ordered Cd0.625Hg0.375O (#1) by r2SCAN+D3(BJ) => mean interatomic distance between cadmium and its 2 nearest neighbouring atoms 2.266 Å